Computed values

Q: What does vdW-DF3-opt2 give for Ba3Ho2P4S16 (space group Pbcn)?
A: The E_f is -1.25 eV/atom.

Q: What does vdW-DF2 give for PbTaSe2 (space group P-6m2)?
A: The E_f is -0.60 eV/atom.

Q: What does BLYP give for tetrapotassium hexaniobate (K4Nb6O17) (space group Pna2_1)?
A: The E_f is -2.75 eV/atom.

Task: estimate the PET-OMat (a learned potential that was trained on PBE), at its own relaxed structure and not DFT's result for rhenium monosilicide (ReSi) (space group P2_13).
Answer: E_f -0.27 eV/atom
In the lab, ReSi (P213) shows a formation enthalpy of -52.7 kJ/mol, or -0.273 eV/atom (298 K).